Calculated properties

| formula | symmetry | case | functional | remark | substitution energy [eV] |
|---|---|---|---|---|---|
| D88 Zr5Si3 | - | Cr at the Zr position (Cr_Zr) (8-fold site), 1 out of 20 | PBEsol | - | 1.25 |
| K2MgC2O6 | R-3m | Al substituting for C, 1 in 8 | r2SCAN | doubtful | 0.41 |